When gaseous Ni(tBu-dad)2 (from the crystal with space group P21/c) is calculated with r²SCAN on an unrelaxed geometry taken from a crystal, the E[S = 1] − E[S = 0] is 53 kJ/mol.